First-principles data

Compound & Space group & Method & Density of states within about 0.4 eV of the Fermi level [states/eV per atom] \\
\hline
V5W2N7 & P-6m2 & SCAN & 0.333 \\